(C6H8N2)(I2) (C2/m) by r2SCAN+D4 => magnetic moment 0.00 Bohr magnetons per atom
hexagonal LiFe2Be3 (P63/mmc) by GGA-PBE => magnetic moment 0.64 Bohr magnetons per atom
Ba3CuGe5 (P-62m) by r2SCAN+rVV10 => magnetic moment 0.00 Bohr magnetons per atom
hexagonal Li3La3Tl2In (P-62m) by r²SCAN => magnetic moment 0.00 Bohr magnetons per atom
triclinic K4(CO3)(O2) (P-1) by r²SCAN => magnetic moment 0.00 Bohr magnetons per atom
NaLiLa2O4 (I-4m2) by r²SCAN => magnetic moment 0.00 Bohr magnetons per atom
monoclinic Y3Bi5Se12 (Pm) by r2SCAN+rVV10 => magnetic moment 0.00 Bohr magnetons per atom
orthorhombic TlCuTiS3 (Pnma) by r²SCAN => magnetic moment 0.00 Bohr magnetons per atom
Cs2ReBr6 (Fm-3m) by r²SCAN => magnetic moment 0.00 Bohr magnetons per atom
Cs2CdIBr3 (P21/m) by r2SCAN+rVV10 => magnetic moment 0.00 Bohr magnetons per atom
cubic TaNi2Be (Fm-3m) by r²SCAN => magnetic moment 0.00 Bohr magnetons per atom
tetragonal Li3Cu5Hf2S8 (P-42m) by GGA-PBE => magnetic moment 0.00 Bohr magnetons per atom
L10 NiPt (P4/mmm) by r²SCAN => magnetic moment 0.65 Bohr magnetons per atom; vs experiment: NiPt (disordered, Fm-3m): saturation moment per atom 0.25 μB (disordered, vibrating sample magnetometer)
hexagonal BaPd2Ga (P63/mmc) by r2SCAN+rVV10 => magnetic moment 0.00 Bohr magnetons per atom
poitevinite (CuSO4·H2O) by r2SCAN+rVV10 => magnetic moment 0.00 Bohr magnetons per atom
triclinic FeCrCl4 (P-1) by r2SCAN+U => magnetic moment 0.00 Bohr magnetons per atom